Calculated properties

Mn substituting for Mo at the (114)[1-10] symmetric tilt grain boundary in C11b MoSi2, substituting on the most compressed Mo site, one solute atom per 0.81 nm²; r2SCAN (remark: not checked against measurements); segregation energy from a substitutional site in bulk MoSi2 (negative if bound) -0.05 eV